{"formula": "4H-silicon carbide", "case": "O_C center, on the hexagonal site of C, net spin 0 μB at charge +2 and 1 μB at charge +1", "xc": "DD-r²SCAN", "remark": "such values missed their lab check", "emission width at 0 K (hole capture at charge +1) [eV]": 0.39}
{"formula": "monoclinic hafnium oxide", "case": "Ir_Hf center, net spin 0 μB at charge -1 and 1 μB at charge -2", "xc": "DD-r²SCAN", "remark": "a lower electronic state was found; one charge is never the lowest (negative U); one vibration describes it poorly; the host also self-traps holes; such values missed their lab check", "emission width at 0 K (hole capture at charge -2) [eV]": 0.41}
{"formula": "sapphire (alumina)", "case": "P_O center, net spin 0 μB at charge +7 and 1 μB at charge +6", "xc": "DD-r²SCAN", "remark": "it has rearranged away from the named sites; one charge is never the lowest (negative U); the same atoms are lower as another defect; an unsure charge correction; such values missed their lab check", "emission width at 0 K (electron capture at charge +7) [eV]": 0.73, "emission width at 0 K (hole capture at charge +6) [eV]": 0.81}
{"formula": "silicon", "case": "v_Si–v_Si center, net spin 0 μB at charge 0 and 1 μB at charge -1", "xc": "HISS", "remark": "may be a broken-symmetry spin state; the spin is unsure; such values missed their lab check", "emission width at 0 K (electron capture at charge 0) [eV]": 0.09}